DFT results

r2SCAN run on manganese at the Σ5 (210)[001] symmetric tilt grain boundary in fcc rhodium, on a Rh site at a distance of 1.1 Å from the grain boundary plane, 1 solute atom per 0.81 nm² of boundary (remark: this method missed its lab check) finished: segregation energy relative to a substitutional site in bulk Rh (negative = favorable segregation) = -0.07 eV